TASK predicts that Pt on Si's site near the interface of pseudomorphic Si0.75Ge0.25 on Si(001) (Si side of interface 1, 1.9 Å in, site bound to 4 Si) (remark: one site in one model) has a defect transition level (0/-1) above EV of Si₀.₇₅Ge₀.₂₅ of 0.51 eV. TASK predicts that a germanium vacancy (V_Ge) near the interface of SiO₂ with (110)-oriented Si₀.₇₅Ge₀.₂₅ biaxially strained to match silicon (in the Si₀.₇₅Ge₀.₂₅, 2.9 Å away from interface 1, site bonded to 1 germanium and 3 silicon atoms) (remark: one site in one model; not converged with the cell's size; the same calculation in HSE06 missed its lab check) has a defect transition level (0/-1) above EV of Si₀.₇₅Ge₀.₂₅ of 0.38 eV.